Simulation summary

PBEsol with spin-orbit coupling predicts that rock-salt HfC (space group Fm-3m) has an E_inv (PBEsol, negative for inverted bands) of -2.05 eV.